Computed values

## low-density non-crystalline InGaZnO4 (mass density 4.75 g/cm³), Ga atom (bonded to 4 O; 3.40 Å from the defect) at interstitial H (charge -1; as H on metal; nearest metals Ga at 1.6 Å, In at 2.3 Å, Zn at 2.7 Å, Ga at 3.0 Å and Ga at 3.0 Å)
r²SCAN results
remark: not checked against measurements; a learned potential made the glass; usually not the lowest form at this charge; includes a lasting rearrangement of the glass; without the cell's charged background, about 0.2 eV higher per unit of positive charge; with the core hole its sign may differ
initial-state Ga 1s binding-energy shift (relative to its element's mean in the defect-free film): -0.04 eV
initial-state Ga 1s binding-energy shift (relative to the same atom without the defect): -0.05 eV